Computed values

We ran HSE06 hybrid DFT on YPtPdIn [P63mc] (remark: doubtful: it includes the strain energy of another functional's geometry) and found that its E_f is -1.09 eV/atom.
When tetragonal YNbO4 [I41/a] is calculated with r2SCAN meta-GGA, the E_f is -3.52 eV/atom.